Calculated properties

Within HSE06, SnCoCuAg (space group Pmmm) (sheared by +4.5% between the [010] and [100] axes) (remark: without LO-TO splitting) is found to have a maximum zone-center phonon frequency (no LO-TO splitting) of 227 cm⁻¹.
BAlPSb (space group P-4m2) was studied in PET-OMAD-S (machine-learned potential) (remark: without LO-TO splitting), where its maximum zone-center phonon frequency (no LO-TO splitting) equals 613 cm⁻¹.